First-principles data

Formula	Space group	System	Method	Remark	Result
NiAuCu2In8	I4/mmm	-	r2SCAN	doubtful	electronic DOS in a window of about ±0.4 eV centered on the Fermi energy 0.368 states/eV per atom
monoclinic AlNbO4	-	+0.8% uniaxial strain along [010]	r2SCAN	doubtful	hole effective mass (harmonic mean over directions) 2.983 m0